reduced-density amorphous InGaZnO4 (ρ = 4.75 g cm⁻³), Ga atom (with a share of the trapped electrons; neighbours O at 1.89, 1.93 and 1.94 Å; nearest metal Zn at 2.82 Å; 1.9 Å from the defect) at an O vacancy (charge 0; the missing O was bonded to 2 In, 1 Ga and 1 Zn; nearest metals Zn at 1.8 Å, Ga at 1.9 Å, In at 2.6 Å, In at 2.6 Å and Ga at 3.3 Å) / HSE06 ΔSCF on r²SCAN geometries (remark: not checked against measurements; a learned potential made the glass) / XPS chemical shift ΔEb of the Ga 2p level relative to its mean in the defect-free film -1.01 eV